Computed values

Calculations on the Co5 Fe1 (0 1 0) surface (space group Cmmm, no. 65) with r²SCAN yield a work function of 4.4 eV.
Calculations on the N2 Nb3 (01-15) surface (space group R-3c, no. 167) with r²SCAN yield a work function of 3.4 eV.
Calculations on the In1 Rh2 Sc6 (1 0 1) surface (space group Immm, no. 71) with r²SCAN yield a work function of 3.9 eV.
Calculations on the Pt1 Si2 Zr2 (2 0 -1) surface (space group C2/m, no. 12) with r²SCAN yield a work function of 3.3 eV.
Calculations on the (100) surface of IrS4 (space group P21/c) with r²SCAN yield a work function of 5.9 eV.
With r²SCAN, we obtain for the (211) surface of TaNbTc2 (space group Fm-3m) a work function of 3.9 eV.
With r²SCAN, we obtain for the Ge1 Rh3 Sr2 (01-12) surface (space group R-3m, no. 166) a work function of 3.1 eV.
With r²SCAN, we obtain for the tetragonal pentavanadium trisilicide (1 1 2) surface a work function of 3.9 eV.